With hybrid DFT (HSE06), we obtain for a Si dangling bond bonded to two Si atoms and one Ge atom near the interface of a HfO2/SiO2 gate stack on strained Si0.75Ge0.25(001), Si0.75Ge0.25 at the in-plane lattice constant of Si (0.4 Å into the Si0.75Ge0.25 from interface 1, the upper (001) face of Si0.75Ge0.25 against SiO2, total charge 0, reaction: Si-H + H2O → Si-OH + H2) (remark: one path at one site in one model; the molecule starts bonded to another atom; the products have a lower arrangement; not checked against measurements) a reaction energy ΔE_r (E_FS − E_IS) of 1.56 eV. Calculations on a threefold-coordinated Si atom with one dangling bond and three Si neighbours, near the interface between HfSiO4 and Si(001) (0.5 Å into the Si from interface 2, the lower (001) face of Si against HfSiO4, total charge 0, reaction: Si-Cl + H2O → Si-OH + HCl) with hybrid DFT (HSE06) (remark: one path at one site in one model; not checked against measurements) yield a reaction energy ΔE_r (E_FS − E_IS) of 1.32 eV. Calculations on the •Ga≡N3 defect near the interface of SiO2 on polar-face GaN (0.7 Å into the GaN from interface 1, the Ga face, (0001), of GaN against SiO2, total charge 0, reaction: among the atoms of Ga-H + HF, a step that breaks Ga-H and F-H and forms Ga-F, Ga-H and H-H) with hybrid DFT (HSE06) (remark: one path at one site in one model; an end point may not be fully relaxed; the path dips below its start; the path dips below its end; not checked against measurements) yield a reaction energy ΔE_r (E_FS − E_IS) of 0.16 eV. Calculations on near-interface V_O for SiO2 on the polar c-plane faces of 4H-SiC (3.5 Å into the amorphous SiO2 from interface 1, the Si face, (0001), of 4H-SiC against SiO2, total charge 0, reaction: Si-Si + a free H atom → Si• + H-Si, or a bridge of H) with LC-ωPBE (remark: one path at one site in one model; the start is hardly a minimum; the reactants have a lower arrangement; the products have a lower arrangement; not checked against measurements) yield a reaction energy ΔE_r (E_FS − E_IS) of -2.13 eV. Calculations on a dangling bond on an As atom bonded to one Al, one Ga and one In, near the interface of Al2O3 with As-terminated In0.5Ga0.5As(001) (1.1 Å into the In0.5Ga0.5As from interface 1, the upper As-terminated (001) face of In0.5Ga0.5As against Al2O3, total charge 0, reaction: among the atoms of As• + NH3, a step that breaks As-As and N-H and forms As-H and As-N) with LC-ωPBE (remark: one path at one site in one model; an end point may not be fully relaxed; not checked against measurements) yield a reaction energy ΔE_r (E_FS − E_IS) of 0.63 eV.